GGA-PBE predicts that orthorhombic GaAl4As5 (space group Imm2, orthorhombic) has a theoretical energy band gap of 1.38 eV. HSE06@PBE predicts that orthorhombic MgZn2Te3(1 0 0) (space group Imm2, orthorhombic) (10.9 Å thick film) has a theoretical energy band gap of 2.70 eV. GGA-PBE predicts that the (11-20) surface of NiRu (space group R-3m) (6.6 Å film) has a theoretical energy band gap of 0.00 eV. GGA-PBEsol predicts that SrBiSbO6 (space group P312) has a theoretical energy band gap of 1.76 eV.